SnSb11 (space group P3m1, no. 156), neutral native antimony interstitial (Sb_i), 48-atom cell / DFT (r2SCAN) / largest shift of a host atom 1.622 Å
LaY2ScIn4 (space group R-3m, no. 166), neutral indium antisite on the yttrium site (In_Y), 32-atom cell / DFT (r2SCAN) / largest shift of a host atom 0.477 Å
Zn2GeSi2O8 (space group P-1), neutral O vacancy (site 2 of 4), 26-atom cell / DFT (r2SCAN) / largest shift of a host atom 0.848 Å
ScCu2Zn10 (space group P-1), neutral B interstitial, 26-atom cell / DFT (r2SCAN) / largest shift of a host atom 0.723 Å
ScMnRh6 (space group Pmmm, no. 47), neutral oxygen in an interstitial position (O_i), 32-atom cell / DFT (r2SCAN) / largest shift of a host atom 0.130 Å
AgIn4AlSe8 (space group P-42m, no. 111), neutral hydrogen in an interstitial position (H_i), 28-atom cell / DFT (r2SCAN) / largest shift of a host atom 0.521 Å
Ba2WInO6 (space group Fm-3m, no. 225), neutral hydrogen in an interstitial position (H_i), 30-atom cell / DFT (r2SCAN) / largest shift of a host atom 0.257 Å
NaHCN2 (space group Pbcm, no. 57), neutral oxygen in an interstitial position (O_i), 40-atom cell / hybrid DFT (HSE06) / largest shift of a host atom 1.404 Å
La2WO6 (space group P21/c, no. 14), neutral hydrogen in an interstitial position (H_i), 36-atom cell / hybrid DFT (HSE06) / largest shift of a host atom 0.311 Å
Pt2Pd3Cu (space group P4/mmm, no. 123), neutral nitrogen in an interstitial position (N_i), 54-atom cell / DFT (r2SCAN) / largest shift of a host atom 0.233 Å
Ti3B2 (space group P4/mbm, no. 127), neutral carbon in an interstitial position (C_i), 30-atom cell / DFT (r2SCAN) / largest shift of a host atom 0.294 Å
KMgAuSe2 (space group P2/c), neutral Mg interstitial, 30-atom cell / DFT (r2SCAN) / largest shift of a host atom 2.932 Å
V3NiO8 (space group C2, no. 5), neutral hydrogen in an interstitial position (H_i), 24-atom cell / DFT (PBEsol) / largest shift of a host atom 0.413 Å
ordered Ta0.5Nb0.5WS4 (space group P3m1, no. 156), neutral lithium in an interstitial position (Li_i), 36-atom cell / r2SCAN+rVV10 / largest shift of a host atom 1.429 Å
Zr3Ni8Al (space group Cm, no. 8), neutral nickel monovacancy (V_Ni) (site 1 of 4), 36-atom cell / DFT (r2SCAN) / largest shift of a host atom 0.531 Å
SnSSe (space group R3m, no. 160), neutral native selenium interstitial (Se_i), 24-atom cell / DFT (r2SCAN) / largest shift of a host atom 0.146 Å
Ti10CuSb5 (space group C2, no. 5), neutral hydrogen in an interstitial position (H_i), 32-atom cell / DFT (r2SCAN) / largest shift of a host atom 0.130 Å
B1 uranium arsenide, neutral native uranium interstitial (U_i), 32-atom cell / DFT (PBEsol) / largest shift of a host atom 0.254 Å
Zn3Al2Sn3N8 (space group P-4, no. 81), neutral native aluminum interstitial (Al_i), 32-atom cell / DFT (r2SCAN) / largest shift of a host atom 0.562 Å
ordered Ge0.5Si0.5NbSb (space group P-4m2, no. 115), neutral native germanium interstitial (Ge_i), 24-atom cell / DFT (r2SCAN) / largest shift of a host atom 2.058 Å
PuPb2 (space group I41/amd, no. 141), neutral carbon in an interstitial position (C_i), 24-atom cell / DFT (PBEsol) / largest shift of a host atom 0.228 Å
CsMnVCl6 (space group P312, no. 149), neutral copper in an interstitial position (Cu_i), 27-atom cell / DFT (r2SCAN) / largest shift of a host atom 0.435 Å
SnGe4O9 (space group C2, no. 5), neutral native tin interstitial (Sn_i), 28-atom cell / DFT (r2SCAN) / largest shift of a host atom 0.929 Å
Ba5Bi2O2 (space group P4/mmm, no. 123), neutral hydrogen in an interstitial position (H_i), 36-atom cell / DFT (r2SCAN) / largest shift of a host atom 0.236 Å
t-tellurium, neutral lithium in an interstitial position (Li_i), 27-atom cell / DFT (PBEsol) / largest shift of a host atom 0.207 Å
Ga3BN2As2 (space group Cm), neutral Ga vacancy (site 2 of 3), 32-atom cell / DFT (r2SCAN) / largest shift of a host atom 0.385 Å
MnFe8Pt2Pd (space group Pm, no. 6), neutral manganese antisite on the iron site (Mn_Fe) (site 2 of 5), 24-atom cell / DFT (PBEsol) (remark: not the ground state; doubtful: the cells may differ in a second way, such as a distortion that only some of them made, so their differences needn't come from the stated change) / largest shift of a host atom 0.190 Å
Rb2Mn3Se4 (space group Ibam, no. 72), neutral native rubidium interstitial (Rb_i), 36-atom cell / DFT (r2SCAN) (remark: not the ground state) / largest shift of a host atom 0.779 Å
GeSiCSn (space group I212121, no. 24), neutral silicon antisite on the carbon site (Si_C), 32-atom cell / hybrid DFT (HSE06) / largest shift of a host atom 0.329 Å
Co3Al3Si (space group R-3m, no. 166), neutral native silicon interstitial (Si_i), 28-atom cell / DFT (r2SCAN) / largest shift of a host atom 2.285 Å
UIrSi (space group Pnma, no. 62), neutral helium in an interstitial position (He_i), 24-atom cell / DFT (PBEsol) / largest shift of a host atom 0.360 Å
YMnCrSi2 (space group I-4m2), neutral C interstitial, 25-atom cell / DFT (r2SCAN) / largest shift of a host atom 0.125 Å